Calculated properties

We ran DFT-PBEsol on tetragonal Mo$_8$Nb [I4/mmm, No. 139] and found that its lowest optical-branch frequency at the BZ center (negative for an imaginary mode) is 145.5 cm-1.
We ran HSE06+D3(BJ) on monoclinic LiH$_4$PCO$_3$ [P2$_1$/c, No. 14] and found that its computed smallest direct gap is 7.842 eV and its hole effective mass (harmonic mean over directions) is 3.840 m0.
When chalcopyrite As$_2$GeMg (under an applied pressure of 2 GPa) is calculated with hybrid DFT (HSE06), the relative volume variation is -3.050 %.
We ran HSE06+D3 on C34H54S2 [P-1] and found that its cell length a is 4.086 angstrom, its length of lattice vector b is 5.867 angstrom, its c lattice constant is 31.10 angstrom, its theoretical density is 1.187 g cm⁻³ and its average nearest-neighbor distance is 1.127 angstrom.
When monoclinic Mg$_2$Mn$_2$S$_3$Se [Cm, No. 8] is calculated with PBEsol+DMFT, the largest long-lived d-shell local moment in the paramagnetic state is 4.800 μB and the largest instantaneous d-electron local moment is 4.821 μB.
We ran GLLB-SC on rhombohedral Mg$_2$O$_6$TiZr [R3, No. 146] (+2% equibiaxial strain in (11-20)) and found that its computed band-gap energy is 5.95 eV.
When AgAl3 [P63/mmc] is calculated with DFT (r2SCAN), the enthalpy of formation is 0.24 eV/atom.
We ran hybrid DFT (HSE06) on tetragonal HgPd$_2$Pt$_5$ [I4/mmm, No. 139] and found that its N(E) within ~0.2 eV of E$_F$ is 0.738 states/eV per atom.
When trigonal CF$_2$N$_2$Sr$_2$ [P-3m1, No. 164] is calculated with DFT-PBEsol (remark: without LO-TO splitting), the maximum zone-center phonon frequency (no LO-TO splitting) is 2120 cm-1.
We ran DFT-PBEsol on Li2Ba2AsBi [Ama2] and found that its enthalpy of formation is -0.92 eV/atom.
When Ga2As2Se3Te3 [P2/m] (+0.5% uniaxial strain along [010]) is calculated with DFT (r2SCAN), the average volume per atom is 26.0 Å^3/atom.
When rhombohedral HfKS$_2$ [R-3m, No. 166] is calculated with DFT (LDA) (remark: without LO-TO splitting), the maximum zone-center phonon frequency (no LO-TO splitting) is 346 cm-1.
When trigonal Cd$_2$PbSe$_2$Te [P3m1, No. 156] is calculated with hybrid DFT (HSE06) (remark: doubtful: it includes the strain energy of another functional's geometry), the enthalpy of formation is -0.52 eV/atom.
We ran hybrid DFT (HSE06) on SrS3 [Aea2] and found that its average volume per atom is 25.4 Å^3/atom.
When monoclinic Ag$_4$Cd$_2$GeS$_8$Si [Pm, No. 6] (+1% equibiaxial strain in (001)) is calculated with DFT-PBEsol, the average volume per atom is 22.1 Å^3/atom.
When cubic Rn [Im-3m, No. 229] (under an applied pressure of 6 GPa) is calculated with rVV10, the computed band-gap energy is 4.36 eV.
When β-Si$_2$Sr [I4$_1$/amd, No. 141] is calculated with DFT-PBEsol, the N(E) within ~0.2 eV of E$_F$ is 0.281 states/eV per atom.
We ran HSE12s on cubic FeGaIrNi [F-43m, No. 216] and found that its net spin moment is 1.50 μB/atom.
We ran DFT (r2SCAN) on tetragonal Cd$_2$FN [I4$_1$/amd, No. 141] (remark: doubtful) and found that its c lattice constant is 10.96 angstrom.
When triclinic Ag$_2$HgSeSiTe$_3$ [P1, No. 1] is calculated with DFT-PBEsol, the enthalpy of formation is -0.05 eV/atom.
When trigonal GeS$_7$Se$_3$Ti$_4$ [P3m1, No. 156] (constrained to the GeSn$_4$S$_7$Se$_3$ lattice) is calculated with hybrid DFT (HSE06), the computed band-gap energy is 0.46 eV.
When rhombohedral Se$_8$TaZr$_3$ [R-3m, No. 166] is calculated with DFT-PBEsol, the N(E) within ~0.4 eV of E$_F$ is 0.329 states/eV per atom.
We ran BLYP on rhombohedral BiSSc$_2$ [R-3m, No. 166] and found that its N(E) within ~0.2 eV of E$_F$ is 0.561 states/eV per atom and its ⟨v$_F$⟩ is 4.005 10⁵ m/s.
When orthorhombic CGeSiSn [I2$_1$2$_1$2$_1$, No. 24] (-1% uniaxial deformation along [010]) is calculated with DFT-PBEsol, the computed smallest direct gap is 0.740 eV.